Compound  Theory  Nearest-neighbor Zr distance at the saddle point of the minimum-barrier hop [Å]  Δz from the clean surface's topmost atom, at the saddle point of the hop with the lowest activation energy [Å]  abs(m_s) of the adatom from Hirshfeld partitioning, saddle point of the lowest-barrier hop [μB]
a single Nb adatom on Zr(0001)  PBEsol  2.45  1.78  1.22